At the r²SCAN, static, by perturbation theory level, TaNbO₂I₄ (P1, #1) shows a maximum static SHG coefficient for parallel polarizations of 25.47 pm/V and a powder average of the second-order non-linear coefficient d at zero frequency of 14.77 pm/V.
At the r2SCAN level, Sc₆Ag₅ (Immm, #71) shows a K0 of 76 GPa.
According to r2SCAN, ZnAl₂GeAs₄ (I4̄2m, #121) (temperature: 300) has a maximum directional lattice thermal conductivity at room temperature from the Boltzmann transport equation with r2SCAN of 29.48 W/m-K, an isotopically pure average lattice thermal conductivity at room temperature (r2SCAN, BTE) of 30.35 W/m-K, a τ_4ph⁻¹/τ_tot⁻¹ for heat-carrying modes (r2SCAN-BTE, T = 300 K) of 9.7 %, a phonon mean free path at 50% cumulative lattice thermal conductivity at room temperature (BTE, r2SCAN) of 339.3 nm, a lattice thermal conductivity κa at room temperature from r2SCAN BTE calculations of 29.48 W/m-K and a lattice thermal conductivity along the b axis at room temperature (BTE, r2SCAN) of 29.48 W/m-K.
At the r2SCAN level, EuFe4P12 (Im-3) shows a percentage of the positive CTE contribution offset by negative-Grüneisen modes at room temperature (r2SCAN) of 0.00 % and a mean linear thermal expansion coefficient at room temperature within the full quasi-harmonic approximation (r2SCAN) of 7.6 ×10⁻⁶ K⁻¹.
According to r2SCAN, Nb₂Mo₂C₃ (Pmn2₁, #31) has a theoretical band gap of 0.00 eV.
At the r2SCAN level, Y₃Pt₃InSb₂(130) surface (Imm2, #44) shows a γ_surf of 1.13 J/m².
According to r2SCAN, the (100) surface of Cu2ZnTiTe4 (P-42m) has an IP of 4.87 eV.
At the PBEsol level, CaTi2NbIn2 (P4/mmm) shows a ρ_calc of 6.18 g/cc, an energy above the lowest-energy combination of other phases of 30 meV per atom and a total DOS at the Fermi energy of 0.90 per eV per atom.
At the r2SCAN level, CaMg2P2 (P63/mmc) shows a theoretical band gap of 1.34 eV.
At the r2SCAN level, ScTi2 (P6/mmm) shows a mean atomic volume of 19.4 A^3/atom.
According to TASK, InGeSe₃ (R3̄, #148) has a theoretical difference between the minimum direct gap and the fundamental gap with the TASK functional of 0.44 eV.
At the r2SCAN level, Zr₂NiP₂ (P6₃/mmc, #194) shows a ρ_calc of 6.27 g/cc, a cohesion energy of 5.98 eV/atom and a total DOS at the Fermi energy of 0.153 per eV per atom.
At the r²SCAN+rVV10 level, LuScSbAs (R3m) shows a mean atomic volume of 23.8 A^3/atom.
At the r²SCAN+rVV10 level, CsBaGaSnTe₄ (P2₁/c, #14) shows a net magnetization of 0.00 μB/atom.
According to r2SCAN, CaInO₂ (R3̄m, #166) has a ρ_calc of 5.44 g/cc, an energy above the lowest-energy combination of other phases of 351 meV per atom, a cohesion energy of 4.57 eV/atom and a total DOS at the Fermi energy of 0.26 per eV per atom.
According to r2SCAN, Ni₂Be₂Si (P4̄c2, #116) has an enthalpy of formation of -0.14 eV/atom.